According to r²SCAN, InLa3O6 in Cmc21 (remark: without LO-TO splitting) has a highest zone-center phonon of 583 cm-1.
According to HSE, Pb2ZrTiO6 in P4mm (remark: without LO-TO splitting) has a highest zone-center phonon of 788 cm-1.
According to r²SCAN, Ba3PaTa5O18 in P321 (remark: without LO-TO splitting) has a highest zone-center phonon of 764 cm-1.
At the r²SCAN level, HfMgSm2O6 in P21/c (remark: without LO-TO splitting) shows a highest zone-center phonon of 693 cm-1.